Crystal; Case; Method; Remark; EB(O 1s) (adsorbate-free surface E_vac = 0, calibrated to one experimental line) [eV]; XPS chemical shift of O 1s from the substrate component [eV]
hydroxyl-covered monoclinic HfO2(001) with a bridging OH density of 7.6 × 10¹⁴ cm⁻²; "surface O atom (bonded to 2 Hf, and to Al of the adsorbate; 0.6 Å below the adsorbate-free surface's top heavy atom) beside the adsorbed product of the step O-H* + AlCl3 → O-AlCl2* + HCl, coverage 0.95 per nm²"; PBEsol ΔSCF on r2SCAN+rVV10 geometries; "its lab check passed, but had no case like this; the product may have lower forms"; 535.38; -0.02
α-cristobalite SiO2(101) surface with 4.9 single silanol groups per nm²; "surface O atom (bonded to Si, and to Fe of the adsorbate; 0.3 Å below the adsorbate-free surface's top heavy atom) beside the adsorbed product of the step O-H* + Fe(iPr-amd)2 → O-Fe(iPr-amd)* + HiPr-amd (iPr-amd = N,N'-diisopropylacetamidinato), coverage 0.61 per nm²"; HSE06 ΔSCF on r2SCAN+rVV10 geometries; "its lab check passed, but had no case like this; the product may have lower forms"; 535.86; -2.09